When CsNaF2 (space group R-3m) is calculated with DFT-PBE, the conduction-band effective mass is 0.44 m_0.

We ran DFT-PBE on AsGa₂P (space group P3m1, #156) and found that its frequency of the lowest Γ-point optical mode (negative values denote imaginary frequencies) is 51.67 1/cm.

When O₈Sc₂TaV (space group I4̄, #82) (+3% biaxial strain in the (001) plane) is calculated with DFT-r2SCAN (remark: doubtful), the conduction-band effective mass is 4.06 m_0.

When Rb2CdHfSe4 (space group P-6m2) is calculated with PET-OMat-S (machine-learned potential) (remark: without LO-TO splitting), the highest Γ-point phonon frequency is 240 1/cm.

When CuMgZn (space group Imma, #74) (+3.6% uniaxial strain along [100]) is calculated with DFT-PBE, the near-Fermi-level density of states (DOS, window half-width ≈ 0.2 eV) is 0.265 states/eV per atom and the uniaxial stress (+ tensile, − compressive) is 3.869 GPa.

We ran GFN1-xTB (tight binding) on Si (space group C2/m) and found that its calculated minimum direct band gap is 0.433 eV. Experiment gives Si (diamond, Fd-3m) a smallest direct gap of 3.4 eV (approximate).

When MnPtIn (space group P63/mmc) is calculated with DFT-PBE, the near-Fermi-level density of states (DOS, window half-width ≈ 0.2 eV) is 0.546 states/eV per atom, the degree of spin polarisation around E_F is -34.89 % and the maximum local spin moment is 3.809 μB.

We ran CHGNet 0.3.0 (machine-learned potential) on BaCaNb₂O₆ (space group P4/mmm, #123) and found that its volume is 14 A^3/atom.

When Au₃Fe (space group C2/m, #12) is calculated with DFT (LDA) (remark: doubtful: it includes the strain energy of another functional's geometry), the enthalpy of formation is 0.2 eV/atom.

We ran DFT-PBE on SrHg2Si2 (space group Imm2) (+1.2% biaxial strain in the (001) plane) and found that its near-Fermi-level density of states (DOS, window half-width ≈ 0.2 eV) is 0.322 states/eV per atom, its energy relative to the unstrained structure is 1.803 meV per atom and its mean in-plane stress (negative in compression) is 0.984 GPa.

We ran HSE06@PBE on a sheet of ZrPtS2Se2 (+3% uniaxial strain in its plane, at right angles to a shortest lattice vector) and found that its calculated bandgap is 1.2 eV.

We ran PET-OMAD-S (machine-learned potential) on B₆Mo₂Ta (space group P6/mmm, #191) (+3% shear strain between [11-20] and [1-100]) and found that its energy relative to the unstrained structure is 5.380 meV per atom and its shearing stress is 6.582 GPa.

When IrMn₃ (space group P6₃/mmc, #194) (+4.5% uniaxial strain along [1-100]) is calculated with DFT-PBE, the lattice parameter along the a axis is 5.326 Å, the unit cell dimension c is 4.002 Å, the mass density is 12.43 g/cm^3, the average distance from each atom to its closest neighbor is 2.453 Å, the shortest Mn nearest-neighbour distance is 2.407 Å and the longest Mn–neighbour distance in the first coordination sphere is 2.883 Å. Measurements on unstrained IrMn3 (L12 (AuCu3 type), Pm-3m) find a density of 11070 kg/m³.

We ran DFT-PBEsol on Al₂BiLa₃O₉ (space group P4/mmm, #123) and found that its mass density is 7.100 g/cm^3, its average distance from each atom to its closest neighbor is 2.078 Å, its lattice parameter along the a axis is 4.046 Å, its unit cell dimension c is 11.77 Å and its average of the 6 shortest interatomic distances from the Bi site is 2.111 Å.

When NiO₄Y₂ (space group I4/mmm, #139) is calculated with DFT-PBEsol, the near-Fermi-level density of states (DOS, window half-width ≈ 0.2 eV) is 0.346 states/eV per atom, the degree of spin polarisation around E_F is -54.30 % and the maximum local spin moment is 0.554 μB.

We ran DFT-r2SCAN on In₂STe (space group R3̄m, #166) (remark: doubtful: it includes the strain energy of another functional's geometry) and found that its enthalpy of formation is -0.4 eV/atom.

When AlAs₃GaIn (space group Cm, #8) (+0.5% uniaxial strain along [001]) is calculated with GFN1-xTB (tight binding), the volume is 24 A^3/atom.

When Ag2Cu2Al (space group R3m) (-1.6% biaxial strain in the (0001) plane) is calculated with EAM (force field), the volume is 15 A^3/atom.

We ran PBE+D3(BJ) on SbVSe4 (space group P-6m2) (+0.5% uniaxial strain along [11-20]) and found that its volume is 22 A^3/atom.

We ran DFT (LDA) on Co₂FeMn (space group Cmm2, #35) and found that its total magnetic moment per atom is 1.8 μB per atom.

When 1T-Se₂Sn (space group P3̄m1, #164) (+1.8% shear strain between [1-100] and [0001]) is calculated with r2SCAN+D3(BJ), the frequency of the lowest Γ-point optical mode (negative values denote imaginary frequencies) is 122.3 1/cm.

When GeO₂Sn (space group P4/nmm, #129) (at 8 GPa) is calculated with rev-vdW-DF2, the lattice parameter along the a axis is 3.652 Å, the unit cell dimension c is 8.353 Å, the mass density is 6.657 g/cm^3, the average distance from each atom to its closest neighbor is 2.107 Å, the shortest O nearest-neighbour distance is 2.081 Å and the longest O–neighbour distance in the first coordination sphere is 2.183 Å.

We ran MACE-MPA-0 (machine-learned potential) on ClNi₂P (space group P4̄m2, #115) (+2% biaxial strain in the (001) plane) and found that its frequency of the lowest Γ-point optical mode (negative values denote imaginary frequencies) is 92.84 1/cm.

We ran PET-OMAD-S (machine-learned potential) on monoclinic HfO₂ (-3% uniaxial strain along [010]) and found that its energy relative to the unstrained structure is 7.617 meV per atom and its uniaxial stress (+ tensile, − compressive) is -6.851 GPa.